Au4Ag3CdIn (space group Cm) / PBEsol (remark: doubtful) / formation energy referenced to the C2/m phases of Au4Ag3In2 and Au4Ag3Cd2: 4.402 meV/atom